Computed values

Calculations on the NiRh₃ (10-10) surface (P6₃/mmc) with RPBE yield an adsorption energy of atomic nitrogen at the GGA-RPBE level of -0.02 eV, an adsorption energy of atomic oxygen at the GGA-RPBE level of 0.59 eV and a difference in energy of adsorption (N minus O) at the GGA-RPBE level of -0.61 eV. With r2SCAN+U, we obtain for MgNb₇V₇AsO₃₂ (P1) a shear modulus of elasticity of 107 GPa and an elastic modulus (E) of 275 GPa. With r2SCAN, we obtain for Mo₄Cr₄Tc₄Si₂₃ (P1) a bulk modulus of 219 GPa. Calculations on Ca8Mo7O28(BO3) (P1) with r2SCAN+U (remark: the magnetic order is undecided) yield a total magnetic moment per atom of 0.02 μB per atom. With r2SCAN+rVV10, we obtain for Th₂CAs (R-3m) a formation energy of -1.02 eV/atom. Calculations on the Ti₂MnRu₃Si₂ (112) surface (P-4m2) with r2SCAN yield a workfunction of 4.42 eV. Calculations on the YMgInS₄ (111) surface (P4₁22) with r2SCAN+rVV10 yield a γ_surf of 0.75 J m-2. Calculations on HgHf₂GeTe₂ (P6₃/mmc) (face: (0 0 1)) with r2SCAN+rVV10 yield an average surface energy of the equilibrium crystal shape of 0.47 J m-2, an area fraction of the dominant facet family in the Wulff shape of 60 %, an equilibrium morphology flatness of 3.1, a degree of elongation of the equilibrium particle shape of 1, an E_f of a 5 nm nanoparticle of -0.573 eV/atom and an A({0001})/A_total from the Wulff construction of 60 %. With r2SCAN, we obtain for PrSmAl₂O₆ (R32) a formation energy of -3.58 eV/atom. Calculations on BaZrBi (I4/mmm) with r2SCAN+rVV10 yield a volume of 33.6 A^3/atom. Calculations on BaTcO3 (Pm-3m) with HSE06 yield a calculated lowest direct bandgap of 2.74 eV and a calculated fundamental gap including spin–orbit effects of 2.70 eV. Calculations on magnesium indium oxide (MgIn₂O₄) (Imma) with HSE06 yield a calculated band-gap energy of 2.97 eV. With r2SCAN, we obtain for Ni₄O₃ (P2/m) a volume of 9.6 A^3/atom. Calculations on Hf₄Ti₂TlPbB₁₀ (P3m1) with a learned potential, on slabs that it relaxed and DFT didn't yield an area-weighted surface energy of the Wulff shape (MLIP-relaxed slabs, no DFT relaxation) of 1.20 J m-2, a Wulff area fraction of the main facet family from slabs relaxed with a machine-learning potential but not with DFT of 71 %, a Wulff shape flatness (MLIP-relaxed slabs, no DFT relaxation) of 4.78, an equilibrium crystal shape (ECS) elongation from MLFF-relaxed slabs without DFT relaxation of 1 and an ECS sphericity from MLFF-relaxed slabs without DFT relaxation of 0.63. Calculations on Ag₃Zn₂TaO₆ (C2/m) with r2SCAN yield a volume of 13.0 A^3/atom. With r2SCAN, we obtain for TlMg₁₂Zn₃Se₁₆ (I-43m) (remark: the magnetic order is undecided) a total magnetic moment per atom of 0.00 μB per atom. With r2SCAN, we obtain for BiCu16Hg8Si7Te31I (Cm) a volumetric mass density of 6.46 g cm⁻³, an energy relative to competing phases of 25 meV per atom and an E_coh of 2.84 eV/atom. Experiment gives InCl (P213) a formation enthalpy of -186.2 kJ/mol (298.15 K). With r2SCAN+rVV10, we obtain for indium(I) chloride (InCl) (P4/nmm) a formation energy of -0.98 eV/atom. With r2SCAN, we obtain for LaIr₂Ga₂ (P4/nmm) a bulk modulus of 144 GPa. With r2SCAN+U, we obtain for K₂NiO₂ (I4/mmm) a volumetric mass density of 2.85 g cm⁻³ and an energy relative to competing phases of -27 meV per atom. With r2SCAN, we obtain for Zr₂₆Pd₂₁Cu₅Sn₂₆ (R3) a volume of 21.1 A^3/atom. Calculations on the CaMgCu₂P₂ (10-12) surface (P-3m1) with r2SCAN+rVV10 yield a workfunction of 3.59 eV. Calculations on Pd2TiIn (Fm-3m) with r2SCAN yield a volumetric mass density of 9.51 g cm⁻³, an energy relative to competing phases of -26 meV per atom, an E_coh of 4.44 eV/atom and a DOS at EF of 0.84 per eV per atom. With HSE06, we obtain for K₄Pd(PO₄)₂ (C2/m) a calculated band-gap energy of 4.16 eV. Calculations on copper metavanadate (CuV₂O₆) (Pbam) with HSE06 yield a formation energy of -2.02 eV/atom. With HSE06, we obtain for Ba₅Ta₄O₁₅ (R-3m) a formation energy of -3.08 eV/atom. Calculations on Mn₂₃B₂C₄ (Imm2) with r2SCAN yield a volumetric mass density of 7.09 g cm⁻³, an energy relative to competing phases of 78 meV per atom, an E_coh of 4.08 eV/atom and a DOS at EF of 0.60 per eV per atom. With r2SCAN, we obtain for Pd₂AlO₆ (Pbcn) a volume of 9.9 A^3/atom. Calculations on the SrMg₂Al₂N₄ (120) surface (P4/m) with r2SCAN yield a γ_surf of 1.41 J m-2. Calculations on Ag₇Ga₈RuTe₄S₁₂ (P1) with r2SCAN yield a highest magnetic moment on any atom of 1.87 Bohr magnetons, a magnetisation μ0M of 0.00 T and a lowest energy among non-FM spin configurations, referenced to FM of -27 meV per magnetic atom. With HSE06, we obtain for LaAcN₂ (R-3m) a calculated lowest direct bandgap of 0.62 eV and a calculated fundamental gap including spin–orbit effects of 0.43 eV. With r2SCAN+rVV10, we obtain for RbInO2 (I-42d) a volume of 18.7 A^3/atom.